Simulation summary

PBEsol on HSE06 geometries predicts that O on N's site next to Zr on Al's site in wurtzite AlN in P63mc (charge +1, spin 1/2, about Cs symmetry, nucleus: O with 3 Al at 1.88 to 1.92 Å and 1 Zr at 2.20 Å, part of the defect, 2.2 Å from the atom with the most spin) has an isotropic ¹⁷O hyperfine coupling a of -7.37 MHz, an axial ¹⁷O hyperfine coupling b (A∥ = a + 2b) of -5.87 MHz, a quadrupole coupling eQVzz/h of ¹⁷O of 1.41 MHz and a net spin on the atom (in its Voronoi cell) of 0.067 electrons.
HSE06 on r²SCAN geometries predicts that an O atom (bonded to 1 In and 3 Zn; 2.83 Å from the defect) at an O vacancy with one H 2.5 Å away (charge -1; as H on metal; the missing O was bonded to 2 In and 2 Zn; the metals nearest to the vacant site are In at 1.6 Å, In at 1.9 Å, In at 2.5 Å, Zn at 2.5 Å and Zn at 2.8 Å) in amorphous In-Ga-Zn oxide (In:Ga:Zn = 5:1:6) (remark: such values missed their lab check; a learned potential made the glass; it may ionize in a larger cell; metals trap two of the electrons, and in HSE06 such forms are almost never as stable as charge +1; includes a lasting rearrangement of the glass) has a quadrupole coupling C_Q of ¹⁷O of 1.60 MHz.
HSE06 on r²SCAN geometries predicts that an O atom (bonded to 4 In; 3.24 Å from the defect) at an O vacancy (charge +2; the missing O was bonded to 2 In and 2 Zn; nearest metals Zn at 2.4 Å, In at 2.5 Å, Zn at 2.7 Å, In at 2.8 Å and Zn at 2.9 Å) in a-InZnO (In:Zn = 1:1) (remark: such values missed their lab check; a learned potential made the glass) has a quadrupole coupling C_Q of ¹⁷O of -1.81 MHz.
harmonic transition-state theory on RPBE//rev-vdW-DF2 predicts that the reaction NiCp(NO)* → Ni(cyclo[CCHCHCHCH])(NO)* + H* on Ni/Si-terminated NiSi(111) precovered with 7.8 Ni per nm² (surface cell area 1.16 nm²) (remark: may be too fast, as any rise to the separated fragments isn't counted) has a log10 of the forward rate constant in s⁻¹ (200 °C) of 4.5, a log10 of the forward rate constant in s⁻¹ (300 °C) of 5.9, a log10 of the forward rate constant in s⁻¹ (400 °C) of 6.9 and a log10 of the reaction probability per collision from the gas (300 °C) of 0.0.
r²SCAN ΔSCF predicts that the Ti_Si–O_C complex in 4H-SiC in P63mc (4H polytype, charge 0, on the C site with 4 Si at 1.88 to 1.90 Å and the Si site with 4 C at 1.88 to 1.89 Å, atom: C with 3 Si at 1.86 to 1.88 Å and 1 Ti at 2.00 Å, 2.0 Å from the defect) (remark: such values missed their lab check; the ground state's spin is unsure) has a core-level C 1s binding-energy shift (relative to the same site in the perfect crystal) of -0.48 eV, a core-level C 1s binding-energy shift (relative to the mean over C's sites in the perfect crystal) of -0.50 eV, an initial-state part of the C 1s shift (relative to the same site in the perfect crystal) of -0.29 eV and a final-state (screening) part of the C 1s shift (relative to the same site in the perfect crystal) of -0.19 eV.
PBEsol ΔSCF on r²SCAN+rVV10 geometries gives a C atom (in C8H23HfN4; bonded to 2 H and N, and to C of the surface) of reacted Hf(NMe2)4 (split into C8H23HfN4 (on C) and H (on C)) on symmetrically dimerized bare diamond(100)(2×1) surface (surface coverage 0.99 nm⁻²) (remark: not checked against measurements; other products may be lower) a core-level C 1s binding-energy shift (relative to C bonded to 3 H and N in gaseous Hf(NMe2)4, a mean over 8 such atoms) of 0.28 eV.
hybrid DFT (HSE06) gives N_O-H complex near the a-HfO2/a-In2O3 interface (a-In2O3 side of interface 1, d = 0.6 Å) (remark: one site in one model; the passivant doesn't stay bonded at the defect) a net spin moment (charge state +3) of 1 μB and a largest Hirshfeld spin of one atom, on N (charge state +3) of 0.58 μB.
ωB97M-V//r²SCAN+rVV10 gives the reaction Al* + 3 F* + 2 SiH4(g) → Al vacancy + AlH2F(g) + 2 SiH3F(g) at a top Al atom (originally bonded to 6 F) on sixfold-coordinated site on the α-AlF3 (01-12) surface (1.92 nm² surface cell) (remark: r2SCAN+rVV10 missed its lab check on which materials etch) an overall reaction energy per atom removed of 6.58 eV.